DFT results

- monoclinic HfO2 in P21/c, interstitial N next to interstitial N, charge +1, spin 1/2, about C1 symmetry, nucleus: Hf with 7 O at 2.04 to 2.52 Å and 2 N at 2.12 to 2.64 Å, 2.12 Å from the atom with the most spin: HSE (remark: this charge is never the stable one; the isotropic part lacks core polarization) ¹⁷⁷Hf Fermi contact hyperfine interaction 40.7 MHz, ¹⁷⁷Hf anisotropic hyperfine parameter b (A∥ = a + 2b) 3.55 MHz